Calculated properties

WN (#186), neutral N vacancy (V(N)), 36-atom cell, N-rich
functional: PET-OMat-S (machine-learned potential)
ΔE_f: 1.7 eV

Nb2W3 (#69), neutral W vacancy (V(W)) (14-fold site), 35-atom cell, Nb-rich
functional: r2SCAN
ΔE_f: 4.2 eV

rutile MgF2, neutral Mg vacancy (V(Mg)), 24-atom cell, F-rich
functional: SevenNet-l3i5 (machine-learned potential)
ΔE_f: 1.7 eV

ScBiSSeTe, neutral Te-on-S antisite (next to 2 Bi and 4 Sc) in a sheet, 20-atom cell, from the pure elements
functional: LDA
ΔE_f: 1.3 eV

WMo (#74), neutral W-on-Mo antisite (W(Mo)), 36-atom cell, W-rich
functional: PBE
ΔE_f: 0.0 eV

TiNbB4 (#191), neutral interstitial C (C(i)), 24-atom cell, from the pure elements
functional: r2SCAN
ΔE_f: 6.1 eV

trigonal Te, neutral interstitial O (O(i)), 27-atom cell, from the pure elements
functional: rev-vdW-DF2
remark: doubtful: the k-mesh, or the interpolation on it, may be too coarse
ΔE_f: -0.7 eV

In3PAsSb (Cm), neutral In vacancy (next to 2 As, 1 P and 1 Sb), 36-atom cell, from the pure elements
functional: WC
remark: doubtful: it includes the strain energy of another functional's geometry
ΔE_f: 2.7 eV